Simulation summary

Cr₂Pd₂AgAu₃ in Fmmm, #69 by BEEF-vdW → E_form -0.02 eV atom⁻¹